Computed values

SrCaZnSbAs [Cmc21] by r2SCAN+rVV10 shifted to the HSE06 gap -> calculated absorption onset energy minus bandgap 1.13 eV, direct-transition absorption onset at α = 10 × 10⁴ cm⁻¹ 2.25 eV, direct-transition absorption coefficient α(589 nm) 5.7 per μm, theoretical maximum power conversion efficiency of a 0.5 μm thick solar cell from direct absorption 7.5 %
HfRhPdAl [F-43m] by r²SCAN -> aluminum 3p occupation number per atom 2.3, barycentre of the filled part of the Al 3p band referenced to the Fermi energy -3.58 eV
SrLaPt2 [P21/m] by r²SCAN -> ħω_p (intraband, unscreened) 3.62 eV, minimum Drude plasma frequency over polarization directions 3.35 eV, lowest plasmon energy 10.56 eV, αs (opaque sample) 52 %, light transmittance τv of a 10 nm layer 27 %, width of the energy range where the principal components of Re ε differ in sign 0.00 eV
Mg2ZrIn3 [Cmmm] by r²SCAN -> interband part of Im ε(ω) at a photon energy of 0.5 eV 33, interband part of Im ε(ω) at a photon energy of 0.75 eV 25, interband part of Im ε(ω) at a photon energy of 1 eV 24, interband part of Im ε(ω) at a photon energy of 1.25 eV 36, interband part of Im ε(ω) at a photon energy of 1.5 eV 40, interband part of Im ε(ω) at a photon energy of 2 eV 32
IrTe3 [P21/c] by r2SCAN+rVV10 -> Bader volume averaged over Ir sites 20.0 Å³, Bader volume averaged over Te sites 30.6 Å³
ScHfNi [Pnma] by r²SCAN -> Bader volume averaged over Sc sites 12.2 Å³, Bader volume averaged over Hf sites 17.8 Å³, Bader volume averaged over Ni sites 25.5 Å³
NdPt2Ge2 [I4/mmm] by r²SCAN -> lightness in the CIE L*a*b* color space 73, a* 1, colour coordinate b* 6, colour coordinate C* (CIELAB) 6
Y2NiPdO6 [C2/m] by r2SCAN+U -> mean atoms-in-molecules (AIM) charge on Y 2.24 e, mean atoms-in-molecules (AIM) charge on Ni 1.35 e, mean atoms-in-molecules (AIM) charge on Pd 1.44 e, mean atoms-in-molecules (AIM) charge on O -1.21 e
Tb2Ni2Sn [Immm] by r²SCAN -> elastic modulus c44 21.3 GPa, elastic modulus c55 42.1 GPa, elastic modulus c66 55.3 GPa
Na4LaCe3S8 [R-3m] by r²SCAN -> volume magnetization μ0M 0.029 T
Sr2CoPoO6 [P21/c] by r2SCAN+U -> formation energy from the elements -2.0 eV per atom
CuAgSn [F-43m] by r²SCAN -> closest Cu–Ag contact distance 2.65 Å, closest Cu–Sn contact distance 2.65 Å
C9H11AlN2 [C2/m] by r2SCAN+rVV10 -> formation energy from the elements -0.1 eV per atom
La2NiCuZn4 [Amm2] by r²SCAN -> 5d-projected local density of states at the Fermi level per eV per lanthanum atom 0.58, 4f-projected local density of states at the Fermi level per eV per lanthanum atom 0.089, 3d-projected local density of states at the Fermi level per eV per nickel atom 0.27, 3d-projected local density of states at the Fermi level per eV per copper atom 0.042, 3d-projected local density of states at the Fermi level per eV per zinc atom 0.007
Tl6I5Br [C2/m] by r2SCAN+rVV10 -> Bader volume averaged over Tl sites 33.6 Å³, Bader volume averaged over I sites 49.9 Å³, Bader volume averaged over Br sites 39.8 Å³
Ba2Ag3SnSb4 [P-4m2] by r2SCAN+rVV10 -> closest Ag–Sb contact distance 2.75 Å, closest Sn–Sb contact distance 2.92 Å, closest Ba–Sb contact distance 3.66 Å